Simulation summary

Q: What does r2SCAN+rVV10 give for PdCuS₄ in P1̄, #2?
A: The cell volume per atom is 19.1 Å³/atom.